DFT results

An O atom (bonded to 2 Ga and 1 Zn at 1.81 to 1.93 Å) in amorphous gallium zinc oxide with an atomic Ga:Zn ratio of 2:1 (quenched sample no. 1, free of defects) was studied in HSE06 on r2SCAN geometries (remark: such values missed their lab check; a learned potential made the glass), where its quadrupole coupling C_Q of ¹⁷O equals 5.44 MHz.

the gas-phase dissociation Co(CO)2(NO)(NCMe) → Co(CO)2(NO) + MeCN (NCMe: acetonitrile) was studied in r2SCAN-D4//ωB97X-D3(BJ) (remark: not checked against measurements), where its bond dissociation energy at 0 K equals 1.17 eV.

Within LDA, the antipolar Pbca phase of ZrO2 with Ca substituted on 3.12% of the cation sites and 1.56% of the O sites vacant for charge compensation (polar-phase (111) in-plane lattice, ε_∥ = +3%, this phase in its lowest-energy epitaxial orientation, single quasirandom Zr31CaO63 supercell) (remark: not checked against measurements) is found to have an energy relative to the polar Pca21 film of 6.9 meV per formula unit.

Within rev-vdW-DF2, a supported Mo_2 cluster on a graphene sheet (most favorable adsorption geometry found, cluster unreacted with the surface) (remark: the same calculation in r2SCAN+rVV10 missed its lab check) is found to have a binding energy per atom against isolated adatoms (positive if bound) of 2.08 eV, an energy to detach one atom as an isolated adatom of 4.17 eV, an energy per atom relative to the bulk metal of 4.29 eV and a binding energy per atom against free atoms (positive if bound) of 2.47 eV.